DFT results

YAl₃N₄ in Cm, no. 8, native N interstitial (Nᵢ) by HSE => FWHM at 300 K of the luminescence from hole capture by a centre of charge -1 0.69 eV
Al2O3 in R-3c, Mn migration by the interstitial mechanism, corundum, charge +1 by r²SCAN (remark: At the highest saddle the closed shell isn't the lowest electronic state; If the spin changes on the way, to 4 unpaired electrons, the barrier in r2SCAN could be as low as 2.69 eV; If the spin changes on the way, to 4 unpaired electrons, the barrier in HSE06 could be as low as 2.47 eV; If the spin changes on the way, to 2 unpaired electrons, the barrier in r2SCAN in the smaller cell could be as low as 3.43 eV) => migration barrier in the (0 0 1) plane 4.37 eV, upper bound for the barrier height of long-range 3-D migration 4.53 eV
rock-salt PbTe (111) surface in Fm3̄m, no. 225, half a layer of Pb termination above Te, from the bulk band edges by r2SCAN+rVV10 => electron affinity 3.2 eV; vs expt.: PbTe (cubic, Fm-3m): electron affinity = 4.6 eV (298 K)
Sc2O2S in P63/mmc, Nd on Sc's site, in the growth that favours it most by r2SCAN with HSE06 band edges => formation energy E_f of the defect with charge 0 for a Fermi level at the top of the valence band 1.10 eV
AgNiSbS3 in P212121, Ni on Ag's site by r2SCAN with HSE06 band edges => zero-phonon transition energy for hole capture by the q = 0 defect 0.87 eV, relaxation energy E_rel (hole capture, initial charge 0) 0.07 eV, emission peak energy for radiative hole capture in charge state 0 0.80 eV, FWHM at 300 K of the luminescence from hole capture by a centre of charge 0 0.14 eV
Lu₂O₂(O₂) in C2/m, no. 12, (010) face, LuO₂ termination above LuO₂ by r²SCAN => surface energy per unit area 1.6 J/m2
ScF3 in Pm-3m, F vacancy, in the growth that favours it most by r2SCAN with HSE06 band edges => defect formation energy E^f for a mid-gap Fermi level -1.45 eV
Ir₄Ge₅ (104) surface in P4̄c2, no. 116, 2 Ge termination above Ge, from the bulk band edges by r²SCAN => ionization energy 4.6 eV
zinc-blende SiGe in F-43m, B on Si's site next to a vacancy of Ge, an ordered alloy by HSE (remark: B_Si–v_Ge(-1) can rearrange into a lower defect; B_Si–v_Ge(-2) can rearrange into a lower defect) => transition level ε(−1/−2) measured from the VBM 0.98 eV, transition level ε(−1/−2) measured down from the CBM 0.11 eV
2H-MoS₂, Mo-site Zn (Zn_{Mo}), at the defect's most favorable μ limit by r2SCAN+rVV10 with HSE06 band edges (remark: further charges may be stable) => defect formation energy E^f for a mid-gap Fermi level 3.95 eV
kyawthuite (BiSbO₄) in C2/c, no. 15, native Bi interstitial (Biᵢ) by HSE (remark: further charges may be stable) => transition level ε(+5/+3) measured from the VBM 0.35 eV, transition level ε(+5/+3) measured down from the CBM 3.95 eV, transition level ε(+3/+1) measured from the VBM 3.20 eV, transition level ε(+3/+1) measured down from the CBM 1.09 eV
rhombohedral perovskite LaAlO₃, Hf–Hf defect pair (Hf_{Al}–Hf_{Al}) by r²SCAN => Eb (isolated defects minus complex) for Hf_{Al}⁺¹ + Hf_{Al}⁺¹ ⇌ (Hf_{Al}-Hf_{Al})⁺² -0.26 eV